Simulation summary

## H2O + holey h-BN system (one molecule on a free-standing single layer, six atoms of one ring removed, 6 rim atoms bearing one H apiece), at the transition state for passing through
r2SCAN+rVV10 results
remark: within the noise
frozen-sheet imaginary wave number ν̃‡ along the reaction coordinate: 79 cm^-1

## one Ar atom on free-standing pristine graphene, at the transition state for passing through
r2SCAN+rVV10 results
remark: bonds of the sheet break open; within the noise
frozen-sheet imaginary wave number ν̃‡ along the reaction coordinate: 89 cm^-1